Compound, Symmetry, System, Method, Remark, Result
(110)-oriented AgCsS₃ surface, #15, 10.3 Å slab, GGA-PBEsol, doubtful: a label or description may not fit the structure that was computed, CBM depth below vacuum 3.3 eV
In₇N₂PAs₄, #44, -, optB88-vdW, doubtful: it includes the strain energy of another functional's geometry, ΔEf 0.0 eV atom⁻¹
strontium tungsten oxide, #13, -, PET-OMat-S+D3(BJ) (machine-learned potential), -, volume per atom 14 Å3/atom
(010)-oriented CdGePAs surface, #9, 8.2 Å slab, DFT-LDA, -, calculated direct band gap 0.810 eV
Sr3Al2Si2, Immm, "(010) surface, 7.1 Å film", HSEsol, -, calculated band gap Eg 0.0 eV
ZnSnSSe, #156, "2D form, 3-layer stack", rVV10, doubtful, ionisation energy 5.1 eV
(001)-oriented ZrScGe surface, #129, 7.5 Å slab, DFT-LDA, -, N(E) within ~0.2 eV of EF 0.676 states/eV per atom
Mo₂TiWSe₈, #44, "neutral missing selenium atom (site 3 of 4), 24-atom simulation cell", r2SCAN+rVV10, -, N(E) within ~0.4 eV of EF 0.347 states/eV per atom
ordered Sn₀.₅Si₀.₅STe, #4, -, r2SCAN+D3(BJ), -, median optical transition energy E_med 4.908 eV; alloy formation enthalpy from the P21/c parent compounds SiSTe and SnSTe -0.305 meV atom⁻¹
PbSnSe2, R-3m, "(11-20) surface, 6.4 Å film", HSE, doubtful: it includes the strain energy of another functional's geometry, surface formation energy 0.5 J m⁻²
Fe2Pd8Al, C2/m, "(100) surface, 19.8 Å film", r²SCAN, -, work function Φ 4.3 eV
ordered Mg₀.₂₅Cd₀.₅Zn₀.₂₅Se, #111, "neutral cadmium self-interstitial, relative to the pure elements, supercell of 32 atoms", WC, doubtful: it includes the strain energy of another functional's geometry, energy of formation 2.2 eV
Ni₃Co₃W₂, #155, -, r²SCAN, -, unit-cell edge length a 6.702 angstrom; lattice parameter c 7.188 angstrom; D_calc 12.84 g/cm3; avg. NN distance rNN 2.347 angstrom; average distance from Ni to its 14 nearest neighbors 2.639 angstrom
AgSbO2, P21/m, -, GGA-PBEsol, -, conduction-band effective mass 0.59 m₀
Nb2IrSi2, P4/mbm, "(100) surface, 6.1 Å film", GGA-PBEsol, -, N(E) within ~0.2 eV of EF 0.700 states/eV per atom
(101̄0)-oriented Hf₆GeAs₂ surface, #189, 12.4 Å slab, HSE12s, -, N(E) within ~0.2 eV of EF 0.545 states/eV per atom
KFeO2, I-42d, "Co substituting for Fe, 1 in 8", r2SCAN+rVV10, -, calculated energy gap between occupied and unoccupied states 0.829 eV
ordered Ta₀.₅Nb₀.₅P₂, #2, -, GGA-PBEsol, -, ΔEf -0.8 eV atom⁻¹
Ga₅InTeSe₅, -, "neutral missing gallium atom (site 4 of 5) in a sheet, 36-atom simulation cell", r2SCAN+rVV10, -, calculated largest Eg near the Fermi energy 1.692 eV; calculated energy gap between occupied and unoccupied states 0.000 eV
(112̄0)-oriented RhLaSr₂ surface, #160, 4.1 Å slab, r2SCAN+SOC, "doubtful: the cells may differ in a second way, such as a distortion that only some of them made, so their differences needn't come from the stated change", N(E) within ~0.2 eV of EF 1.227 states/eV per atom
(112̄0)-oriented ordered Cd₀.₂Zn₀.₈S₀.₄Se₀.₆ surface, #160, 7.9 Å slab, r²SCAN, -, ionisation energy 6.1 eV
Y3Sc3In2N8, P2/m, "neutral N vacancy (next to 1 In, 2 Sc and 3 Y), 32-atom cell, from the pure elements", r2SCAN+rVV10, -, energy of formation 3.8 eV
AuSn3Sb, P21/c, "(001) surface, 11.9 Å film", HSE, -, calculated band gap Eg 0.0 eV
ordered In₀.₄Ga₀.₂Al₀.₄N, #119, "neutral antisite gallium on the aluminum sublattice, relative to the pure elements, supercell of 50 atoms", r²SCAN, -, energy of formation 1.9 eV